Within DFT-PBE, the (110) surface of Ge-IV (10.0 Å film with H-terminated surfaces) is found to have a z<sub>max</sub> − z<sub>min</sub> of the non-H nuclei in the slab of 9.588 Å and a d<sub>min</sub> (non-H atoms only) of 2.435 Å. Within DFT-PBE, the (110) surface of Si (Ia-3) (11.8 Å film with H-terminated surfaces) is found to have a z<sub>max</sub> − z<sub>min</sub> of the non-H nuclei in the slab of 11.54 Å and a d<sub>min</sub> (non-H atoms only) of 2.316 Å.